r2SCAN meta-GGA predicts that a neutral Pb monovacancy (V_Pb) (site 3 of 4) in Pb7S5Se2 [No. 166] (42-atom cell) has a calculated largest Eg near the Fermi energy of 0.853 eV and a calculated electronic gap between occupied and empty levels of 0.000 eV.
Experiment gives undoped ZnSiP2 (chalcopyrite, I-42d) a band gap of 2.07 eV (pseudodirect). HSE06 hybrid DFT gives Ru substituting for Si in chalcopyrite ZnSiP2 [I-42d] (6.25% Ru) a calculated largest Eg near the Fermi energy of 1.669 eV and a calculated electronic gap between occupied and empty levels of 1.669 eV.
HSE06 hybrid DFT predicts that a neutral vanadium monovacancy (v_V) in Ba2VN3 [No. 63] (36-atom cell) (remark: doubtful) has a calculated largest Eg near the Fermi energy of 0.441 eV.
HSE06 hybrid DFT predicts that a neutral Cu interstitial defect (Cu_i) in BaPbZr2O6 [No. 8] (30-atom cell) has a calculated largest Eg near the Fermi energy of 2.486 eV and a calculated electronic gap between occupied and empty levels of 0.000 eV.